Calculated properties

SbN2Te2 [C2/m]
functional: r2SCAN+rVV10
theoretical E_g^SOC: 0.00 eV

ordered Sn0.875Ge0.125O2 [Immm]
functional: HSE06
theoretical E_g^SOC: 2.84 eV

NpTb3Rb4S8 [R-3m]
functional: r2SCAN+rVV10
remark: 4f levels left out
theoretical E_g^SOC: 0.75 eV

NiInSb [F-43m]
functional: HSE06
theoretical E_g^SOC: 0.00 eV

CePuP2 [R-3m]
functional: r²SCAN
theoretical E_g^SOC: 0.00 eV

Sn2Pd9V [P4/mmm]
functional: r²SCAN
theoretical E_g^SOC: 0.00 eV

ZnBa2SbTe5 [Cmc21]
functional: HSE06
theoretical E_g^SOC: 0.00 eV

ScCoIr2B [P4/mmm]
functional: r²SCAN
theoretical E_g^SOC: 0.00 eV

Nb2Zr4C3Sb3 [C2/c]
functional: r²SCAN
theoretical E_g^SOC: 0.00 eV

ZrPdSn [Pnma]
functional: HSE06
theoretical E_g^SOC: 0.00 eV

SnZn2CuSe4 [I-42m]
functional: r2SCAN+rVV10
theoretical E_g^SOC: 0.00 eV

ordered Hg0.75Cd0.25H [Immm]
functional: HSE06
theoretical E_g^SOC: 0.00 eV

SnAlSe [R-3m]
functional: HSE06
theoretical E_g^SOC: 0.00 eV

TaLaN2 [Pnma]
functional: HSE06
theoretical E_g^SOC: 0.00 eV

SnAuLaCa [F-43m]
functional: HSE06
theoretical E_g^SOC: 0.00 eV

Ga3IrCo2Hf3 [P-62m]
functional: r²SCAN
theoretical E_g^SOC: 0.00 eV